First-principles data

[HSE06 (partly with r2SCAN force constants) + T-matrix] 4H-SiC, F interstitial defect, 4H host, defect charge +1 (remark: not checked against measurements; the defect's scattering is probably a little low; a charged defect's resonance can depend on the cell's size; rough, as an atom is too loosely held to be harmonic): first (lowest) phonon-scattering resonance frequency, from phase shifts, whether sharp or broad = 1.7 THz
[PBE0-D3(BJ) on r2SCAN+rVV10 geometries] borophosphosilicate glass (Si₂₈B₆P₄O₇₅, B:P:Si = 3:2:14), reaction P-O + CH3OH → P-OCH3 + H-O of one molecule with one P-O bond, one representative bond, r = 1.59 Å, attacked atom P (neighbors O ×4), leaving atom O (neighbors P ×1, Si ×1, bond angle 129°) (remark: the glass is a bond-switching model; the highest of 3 saddles; the H passes by way of another atom; a higher saddle may lie on the way): calculated supercell bandgap at the Γ point in the transition state = 7.43 eV
[DFT-PBEsol] Al diffusion along the coincidence interface of Cu(111) with Al-terminated wurtzite AlN(0001), coincidence-site match of 13:9 surface cells, θ = 13.9°, AlN strain -2.2%, -2.2% (remark: the same calculation in r2SCAN missed its lab check; an idealized interface): Q ∥ [1̄01] (incl. any defect formation) = 1.86 eV, Q ∥ [12̄1] (incl. any defect formation) = 1.86 eV, minimum activation energy over directions, referenced to bulk diffusion = -0.13 eV, Qgb − Qv + E_seg (minimum over directions, E_seg < 0 for segregation) = -0.12 eV
[r2SCAN on PBEsol geometries] Ir [No. 225], randomly distributed substitutional S on Ir sites, 5.8 defects per 100 lattice sites (remark: not fully relaxed): g(EF), electronic density of states per atom at the Fermi level = 0.85 states/(eV atom)
[rev-vdW-DF2] otherwise H-covered Si(110), band of the Si-H stretch of SiH bonded to three Si (2 modes per cell) at the reacting site after the step SnH4(g) → SnH3* + H* (at two bonded surface atoms (bare Si and bare Si)), 1.3 nm² cell (remark: the product may have lower forms): mean length of the bonds involved in the stretch = 1.506 Å
[r2SCAN+rVV10] Si₀.₅Ge₀.₅(100) with OH bonded to each dimer's Si and H bonded to its Ge, alternating from side to side along the dimer row, band of the bend of GeH bonded to three Si (2 modes per cell) at the reacting site after the step O-H* + SiMe3(NMe2) → O-SiMe3* + HNMe2, simulation cell of 1.2 nm² (remark: one random arrangement of the alloy; the product may have lower forms): mean harmonic wavenumber weighted by IR intensity = 560 cm⁻¹, harmonic frequency with H replaced by D = 402 cm⁻¹
[RPBE//rev-vdW-DF2] Ni(CH3N(CH3)CH2C(CH3)O)(dmap) adsorbed on Al-terminated NiAl(100), dmap: 1-dimethylamino-2-propoxide (remark: the same calculation in rev-vdW-DF2 missed its lab check; close to its periodic image, so may depend on the cell's size): reaction energy of formation from solid nickel and the gases CH₄, H₂O, NH₃ and H₂ = 9.67 eV
[r2SCAN molecular dynamics] fluorinated α-Al2O3(0001), with 15.3 bridging F per nm², then modified (O replaced by 2 F: 2.2 per nm²), recoil ejection of AlF from the surface, kick along the outward normal to the group AlF as a whole, which has 4 Al-F bonds to the surface and whose Al lies 1.34 Å below the highest atom, 1.37 nm² cell at 0 K, one trajectory after a recoil of 13.36 eV: AlF₂ desorption angle, measured from the normal as it comes clear = 18 deg, E_trans,∥(AlF₂) on clearing the surface = 0.21 eV, kinetic part of the AlF₂ rovibrational energy at escape = 1.22 eV, slab KE as the AlF₂ fragment clears the surface = 1.07 eV, max atomic displacement (slab atoms, at the time of AlF₂ escape) = 1.45 Å